| crystal | case | method | remark | ¹⁷O quadrupole coupling C_Q (eQV_zz/h) [MHz] |
|---|---|---|---|---|
| amorphous InGaZnO₄ cooled from the melt at 3 K/ps | O atom (bonded to 2 In and 2 Ga at 1.86 to 2.16 Å), defect-free quenched configuration #5 | r2SCAN with semicore states | such values missed their lab check; a learned potential made the glass | -3.03 |